DFT results

Ti2 V1 W1 in F4̄3m, (331)-oriented surface; r2SCAN meta-GGA; E_surf: 2.30 J/m2
As4 Hg3 O8 in P2/c; r2SCAN+rVV10; density: 6.14 g cm⁻³; energy relative to competing phases: 160 meV/atom; E_coh: 3.39 eV per atom